Compound & Space group & System & Theory & Remark & (6+/+) CTL above the VBM [eV] & (6+/+) CTL below the CBM [eV] \\
\hline
tetragonal PbTiO3 & P4mm & Se on O's site, on the 1b site with 1 Ti neighbours at a mean 1.76 Å & HSE06 & an unsure finite-size correction; the host's gap is unsure & 0.61 & 2.51 \\